Computed values

Formula & Space group & System & Method & Remark & Result \\
\hline
NbLaCa2O6 & No. 146 & -2% biaxial strain parallel to (0001) & r²SCAN & - & lowest optical phonon frequency at Γ (imaginary shown as negative) 131.9 cm-1; mean high-frequency relative permittivity 4.151; long-wavelength refractive index n∞ averaged over polarisation directions 2.037; birefringence Δn (ne − no) -0.031 \\
Au2CdF8 & No. 12 & using the MgAu2F8 cell parameters & rVV10 & - & lowest optical phonon frequency at Γ (imaginary shown as negative) -58.57 cm-1 \\
CdSrCs2Cl6 & No. 225 & +0.8% biaxial strain parallel to (110) & PBEsol & - & lowest optical phonon frequency at Γ (imaginary shown as negative) -35.64 cm-1; mean high-frequency relative permittivity 2.963; long-wavelength refractive index n∞ averaged over polarisation directions 1.721 \\
Al2RhNi & No. 119 & - & HSE06 & - & lowest optical phonon frequency at Γ (imaginary shown as negative) 127.3 cm-1 \\
antiperovskite SnCa3O & No. 221 & +1.5% biaxial strain parallel to (110) & optPBE-vdW & - & lowest optical phonon frequency at Γ (imaginary shown as negative) 99.95 cm-1 \\
rocksalt tantalum(IV) carbide & - & -1.5% biaxial strain parallel to (110) & PET-OMat-S (machine-learned potential) & - & lowest optical phonon frequency at Γ (imaginary shown as negative) 517.4 cm-1 \\
Heusler GaFe2Mn & - & - & HSE06 & not the ground state; doubtful & lowest optical phonon frequency at Γ (imaginary shown as negative) -126.3 cm-1 \\
V2BaAs2O11 & No. 166 & using the BaTa2As2O11 cell parameters & HSE06 & - & lowest optical phonon frequency at Γ (imaginary shown as negative) -683.6 cm-1 \\
Zn2Pt2ZrSr & No. 164 & - & HSE06 & - & lowest optical phonon frequency at Γ (imaginary shown as negative) 61.45 cm-1 \\
cubic strontium ferrate(IV) & - & biaxially strained by +3% in the (110) plane, cell otherwise fixed & r²SCAN & - & lowest optical phonon frequency at Γ (imaginary shown as negative) 94.27 cm-1 \\
KH2I & No. 59 & - & r²SCAN & - & lowest optical phonon frequency at Γ (imaginary shown as negative) -82.57 cm-1; mean high-frequency relative permittivity 2.200; long-wavelength refractive index n∞ averaged over polarisation directions 1.483 \\
Ag2CaSiS4 & No. 23 & - & r²SCAN & - & lowest optical phonon frequency at Γ (imaginary shown as negative) 51.76 cm-1; mean high-frequency relative permittivity 5.949; long-wavelength refractive index n∞ averaged over polarisation directions 2.439 \\
Ge2Si3C3 & No. 156 & +4.5% [11-20]/[1-100] shear strain & HSE06 & - & lowest optical phonon frequency at Γ (imaginary shown as negative) 59.11 cm-1 \\
In6Si5 & No. 167 & - & PBEsol & - & lowest optical phonon frequency at Γ (imaginary shown as negative) 41.07 cm-1 \\
ZrSe5 & No. 63 & uniaxial [001] strain of -1.6% & rVV10 & doubtful & lowest optical phonon frequency at Γ (imaginary shown as negative) -34.01 cm-1 \\
Os2TiGe & No. 225 & - & HISS & - & lowest optical phonon frequency at Γ (imaginary shown as negative) 203.2 cm-1 \\
YZn3InO6 & R3m & on the lattice of ScZn3InO6 & r²SCAN & - & lowest optical phonon frequency at Γ (imaginary shown as negative) 34.86 cm-1 \\
Al3AsSb2 & P3m1 & - & PBEsol & - & lowest optical phonon frequency at Γ (imaginary shown as negative) 44.39 cm-1; directionally averaged lattice thermal conductivity κL at 300 K 27.11 W/mK; lattice thermal conductivity κ⊥ (normal to c) at 300 K 28.60 W/mK; lattice thermal conductivity parallel to c (300 K) 24.12 W/mK; mean phonon thermal conductivity κph at 300 K, excluding phonon-isotope scattering 27.52 W/mK \\
GaBrI2 & No. 2 & at a pressure of 4 GPa & SevenNet-0+D3(BJ) (machine-learned potential) & - & lowest optical phonon frequency at Γ (imaginary shown as negative) 34.76 cm-1 \\
BaCu2Al & R-3m & - & vdW-DF2 & - & lowest optical phonon frequency at Γ (imaginary shown as negative) 62.42 cm-1 \\
ordered Ba0.5Sr0.5CuSF & No. 99 & - & r²SCAN+D4 & - & lowest optical phonon frequency at Γ (imaginary shown as negative) 60.80 cm-1; mean high-frequency relative permittivity 5.021; long-wavelength refractive index n∞ averaged over polarisation directions 2.241; birefringence Δn (ne − no) -0.343 \\
ZnAgCuGeS4 & No. 82 & +1.12% [110]/[001] shear strain & r²SCAN & - & lowest optical phonon frequency at Γ (imaginary shown as negative) 57.80 cm-1 \\
La4Se3SCl4 & No. 6 & biaxially strained by +2.4% in the (001) plane, cell otherwise fixed & r²SCAN & - & lowest optical phonon frequency at Γ (imaginary shown as negative) 42.83 cm-1; mean high-frequency relative permittivity 5.982; long-wavelength refractive index n∞ averaged over polarisation directions 2.446 \\
In2VTi3 & No. 123 & at a pressure of 10 GPa & HSE06 & - & lowest optical phonon frequency at Γ (imaginary shown as negative) 98.16 cm-1 \\
C54 titanium digermanide & - & +1% biaxial strain parallel to (100) & LDA & - & lowest optical phonon frequency at Γ (imaginary shown as negative) 93.05 cm-1 \\
CdZn4SeTe4 & R3m & - & HSE06 & - & lowest optical phonon frequency at Γ (imaginary shown as negative) 27.54 cm-1 \\
Sc2SiGeSe6 & R3 & -4.5% biaxial strain in the (0001) plane, other dimensions held & r²SCAN+D3(BJ) & - & lowest optical phonon frequency at Γ (imaginary shown as negative) 92.10 cm-1 \\
AuIn3Sb4 & No. 121 & using the In3GaSb4 cell parameters & r²SCAN & - & lowest optical phonon frequency at Γ (imaginary shown as negative) 36.54 cm-1 \\
Fe5Ni3 & R32 & - & r²SCAN & - & lowest optical phonon frequency at Γ (imaginary shown as negative) 98.38 cm-1 \\
Sc4C2SbP & No. 187 & - & PBEsol & - & lowest optical phonon frequency at Γ (imaginary shown as negative) 75.67 cm-1 \\
ordered W0.375Mo0.625 & No. 123 & - & PBEsol & - & lowest optical phonon frequency at Γ (imaginary shown as negative) 73.01 cm-1 \\
ordered GaP0.25As0.75 & No. 25 & - & PBEsol & - & lowest optical phonon frequency at Γ (imaginary shown as negative) 71.22 cm-1; directionally averaged lattice thermal conductivity κL at 300 K 30.85 W/mK; mean phonon thermal conductivity κph at 300 K, excluding phonon-isotope scattering 31.36 W/mK \\